Calculated properties

HSE06 hybrid DFT run on SrMg2Bi2 [I4/mmm] finished: theoretical band gap Eg = 0.43 eV
MACE-MPA-0 (machine-learned potential) run on MgHg3SeSTe2 [Pm, no. 6] finished: E_f = -0.39 eV atom⁻¹
SCAN run on MoS2 [P42/mnm] finished: theoretical band gap Eg = 0.00 eV
PET-MAD-S 1.6 (machine-learned potential) run on Hg2Zn3S2Te3 [Imm2, no. 44], +1% [100] uniaxial strain (remark: without LO-TO splitting) finished: highest Γ-point phonon frequency = 270 cm-1
GFN1-xTB (tight binding) run on Al4NPAs2 [P-42m, no. 111], under biaxial strain of +1% in the (001) plane finished: ΔE vs. the undeformed cell = 1.128 meV/atom, mean in-plane normal stress in the tension-positive convention = 0.934 GPa
AM05 run on In2AlN2As [P3m1, no. 156], keeping the In2AlN2P lattice finished: theoretical band gap Eg = 0.00 eV
PET-MAD-S 1.6 (machine-learned potential) run on HfAgZn [P4/nmm] finished: bulk elastic modulus = 94 GPa
OFR2 run on SnGe2Si5 [Pmm2, no. 25], under biaxial strain of -2.4% in the (100) plane finished: ΔE vs. the undeformed cell = 16.30 meV/atom, mean in-plane normal stress in the tension-positive convention = -4.532 GPa
HSE06 hybrid DFT run on NbTa2W3 [Cmm2, no. 35] finished: density of electronic states g(E) within roughly 0.2 eV on either side of the Fermi level = 0.623 states/eV per atom
PET-OMAD-S (machine-learned potential) run on TiWVC3 [P3m1, no. 156], under biaxial strain of -1% in the (10-10) plane finished: lowest zone-centre optic mode frequency (negative when imaginary) = 110.5 cm-1
DFT (PBEsol) run on Ag2HgO4 [I41/a, no. 88] finished: elastic tensor component C44 = 37.61 GPa, Poisson's ratio (Voigt–Reuss–Hill average) = 0.365, aggregate compressional wave velocity VP = 4.108 km s⁻¹, speed of sound (shear waves, polycrystal) = 1.891 km s⁻¹, Debye temperature from elastic constants = 272.1 K
HSE06 hybrid DFT run on Cs2RbBr3F6 [C2/m, no. 12] finished: directional harmonic mean hole mass ⟨1/mh*⟩⁻¹ = 3.502 m_0, highest Γ-point phonon frequency of the simulation cell = 474.6 cm-1, enthalpy of mixing ΔH_mix from the R-3m end members RbBrF2 and CsBrF2 = 0.344 meV/atom
r2SCAN meta-GGA run on Li2CS3 [P21/m] (remark: doubtful: it includes the strain energy of another functional's geometry) finished: E_f = -0.59 eV atom⁻¹
AM05 run on MnPd3O6 [Cmmm, no. 65] finished: theoretical band gap Eg = 0.00 eV
TASK run on In2Al3As4Bi [R3m] finished: conduction-band effective mass = 0.09 m_0
HSE06 hybrid DFT run on CdScSe2 [R-3m, no. 166] (remark: without LO-TO splitting) finished: highest Γ-point phonon frequency = 276 cm-1